TbLiO2 in Pnma by HSE06 (remark: 4f levels left out) → theoretical band gap 6.24 eV